Simulation summary

| Crystal | Symmetry | Functional | a-axis resistivity at 300 K [micro-ohm cm] | ρ (I ∥ c) at 300 K [micro-ohm cm] |
|---|---|---|---|---|
| Y$_{8}$C$_{3}$NS$_{4}$ | R$\bar{3}$m | r2SCAN | 23 | 25 |
| BaMgAgGe$_{2}$ | I$\bar{4}$m2 | r2SCAN | 17 | 21 |